Calculated properties

Calculations on HgCs2F4 (I4/mmm, tetragonal) with DFT-r2SCAN yield a density-of-states mass of the electrons of 0.64 mₑ, an electron mass in the lightest direction of 0.60 mₑ, an electron mass in the heaviest direction of 0.79 mₑ, an electrons' distance to the next band at their edge of 4.09 eV, a density-of-states mass of the holes of 2.63 mₑ and a hole mass in the lightest direction of 0.75 mₑ.
With r2SCAN+rVV10, we obtain for AgLuTe2 (P3m1, trigonal) a volume of 30.5 Å³ per atom.
Calculations on InNi2Tm (Pmma, orthorhombic) with DFT-r2SCAN yield a density of 9.73 g/cm³, an energy above competing phases of -7 meV/atom and a states at Fermi level of 0.66 per eV per atom.
Calculations on a (0001)-oriented surface of NbInS2 (P-6m2, hexagonal) with DFT-PBE yield a work function of 3.55 eV.
With DFT-r2SCAN, we obtain for Sb2O5 (C2/c, monoclinic) a density of 6.65 g/cm³, an energy above competing phases of -127 meV/atom and a cohesive energy of 4.17 eV/atom. In experiments on it, the density is 6.7 g/cm³ and the cohesive energy is 4.2 eV per atom.
Calculations on bulk Si + 3 As − 4 Si (q = +1, config. 223952) with PBEsol yield an energy from the start of 0.10 eV.
With r2SCAN+rVV10, we obtain for TlAsS3 (Immm, orthorhombic) a magnetic moment of 0.00 μB per atom.
With r2SCAN+rVV10, we obtain for RhTaTe4 (Pmn21, orthorhombic) a magnetic moment of 0.00 μB per atom.